With PET-OMat-S (machine-learned potential), we obtain for a free-standing 2D crystal of VMoS₃Te (under an in-plane biaxial strain of -1.2%) an energy relative to the unstrained cell of 3.429 meV/atom and a mean in-plane stress, positive in tension of -1.506 N/m.
Calculations on M'-TaYO₄ (+0.5% [010] uniaxial strain) with DFT-PBE yield an energy relative to the unstrained cell of 0.048 meV/atom and a uniaxial stress, positive in tension of 0.497 GPa.
Calculations on rock-salt GeSe [Fm3̄m] (biaxially strained by +3% in the (001) plane, cell otherwise fixed) with revPBE yield an energy relative to the unstrained cell of 17.15 meV/atom and a mean in-plane stress, positive in tension of 3.593 GPa.
Calculations on Cu₃TeS₃Cl [R3m] (ε_biax = -1.6% in the (101̄0) plane) with CHGNet 0.3.0 (machine-learned potential) yield an energy relative to the unstrained cell of 0.896 meV/atom and a mean in-plane stress, positive in tension of -0.489 GPa.
With PET-OMat-S (machine-learned potential), we obtain for AlCsO₂ [Fd3̄m] (ε_biax = -1% in the (001) plane) an energy relative to the unstrained cell of 1.086 meV/atom and a mean in-plane stress, positive in tension of -1.020 GPa.
With DFT-PBE, we obtain for orthorhombic NbKO₃ (+1.5% shear deformation between [100] and [010]) an energy relative to the unstrained cell of 0.791 meV/atom and a shear stress of 1.251 GPa.
Calculations on kyawthuite (BiSbO₄) (ε_biax = +2% in the (001) plane) with DFT-PBEsol yield an energy relative to the unstrained cell of 6.662 meV/atom and a mean in-plane stress, positive in tension of 4.188 GPa.
With PBE+D3(BJ), we obtain for α-BeSO₄ (-1% [110] uniaxial strain) an energy relative to the unstrained cell of 0.303 meV/atom and a uniaxial stress, positive in tension of -0.556 GPa.
With SevenNet-0 (machine-learned potential), we obtain for Al₄Ni₂TaTi [Pmm2] (+2.25% shear deformation between [001] and [010]) (remark: doubtful: it relaxed to a cell whose proportions differ from the given one's by over 8%) an energy relative to the unstrained cell of 0.518 meV/atom and a shear stress of 0.514 GPa.
With r2SCAN+D3(BJ), we obtain for ordered WSe₁.₇₅Te₀.₂₅ [Pm] (ε_biax = +0.8% in the (001) plane) an energy relative to the unstrained cell of 1.818 meV/atom and a mean in-plane stress, positive in tension of 1.767 GPa.
Calculations on Mo₅Ta [Cmmm] (ε_biax = +2% in the (001) plane) with DFT-PBE yield an energy relative to the unstrained cell of 18.52 meV/atom and a mean in-plane stress, positive in tension of 9.126 GPa.
With rigid-ion Morse (force field), we obtain for rutile SnO₂ [P4₂/mnm] (ε_biax = -1% in the (001) plane) an energy relative to the unstrained cell of 3.105 meV/atom and a mean in-plane stress, positive in tension of -4.215 GPa.
Calculations on gamma-GaSe (ε_biax = -1.5% in the (0001) plane) with PBE+D3(BJ) yield an energy relative to the unstrained cell of 4.185 meV/atom and a mean in-plane stress, positive in tension of -1.760 GPa.
Calculations on alpha-quartz SiO₂ (ε_biax = -4.5% in the (0001) plane) with non-SCC DFTB (tight binding) yield an energy relative to the unstrained cell of 13.27 meV/atom and a mean in-plane stress, positive in tension of -4.234 GPa.
With MACE-MPA-0 (machine-learned potential), we obtain for Cu₇InO₄ [P2/m] (ε_biax = +3% in the (100) plane) an energy relative to the unstrained cell of 4.169 meV/atom and a mean in-plane stress, positive in tension of 1.554 GPa.
Calculations on Ge2SiN4 [Pm] (+1% uniaxial strain along [010]) with DFT (LDA) yield an energy relative to the unstrained cell of 1.438 meV/atom and a uniaxial stress, positive in tension of 4.108 GPa.
With PBE+SOC, we obtain for ordered Ga₀.₂₅In₀.₇₅N [P3m1] (+3.6% shear deformation between [112̄0] and [0001]) an energy relative to the unstrained cell of 2.860 meV/atom and a shear stress of 1.668 GPa.
With SevenNet-l3i5 (machine-learned potential), we obtain for GaScO₃ [R32] (ε_biax = -1.2% in the (0001) plane) an energy relative to the unstrained cell of 3.573 meV/atom and a mean in-plane stress, positive in tension of -4.368 GPa.
Calculations on ordered Rb₀.₅K₀.₅Br₀.₅I₀.₅ [P4/mmm] (ε_biax = +2.4% in the (001) plane) with PET-OMAD-S (machine-learned potential) yield an energy relative to the unstrained cell of 4.423 meV/atom and a mean in-plane stress, positive in tension of 0.657 GPa.
Calculations on 4H-SiC [P6₃mc] (biaxially strained by +4.5% in the (0001) plane, cell otherwise fixed) with DFT-PBEsol yield an energy relative to the unstrained cell of 71.74 meV/atom and a mean in-plane stress, positive in tension of 22.29 GPa.
Calculations on zircon-type ScPO₄ (biaxially strained by +2% in the (001) plane, cell otherwise fixed) with MACE-MPA-0 (machine-learned potential) yield an energy relative to the unstrained cell of 6.575 meV/atom and a mean in-plane stress, positive in tension of 4.521 GPa.
With DFT-PBEsol, we obtain for ordered LiCl₀.₇₅Br₀.₂₅ [C2/m] (ε_biax = -1.2% in the (010) plane) an energy relative to the unstrained cell of 1.297 meV/atom and a mean in-plane stress, positive in tension of -0.893 GPa.
With SevenNet-0+D3(BJ) (machine-learned potential), we obtain for Au2ClBr [I41md] (-3.6% biaxial strain in the (001) plane, other dimensions held) an energy relative to the unstrained cell of 10.41 meV/atom and a mean in-plane stress, positive in tension of -1.722 GPa.
With PET-OMat-S (machine-learned potential), we obtain for a free-standing 2D crystal of SnMg₂Br₆ (under an in-plane biaxial strain of +0.8%) an energy relative to the unstrained cell of 0.630 meV/atom and a mean in-plane stress, positive in tension of 0.261 N/m.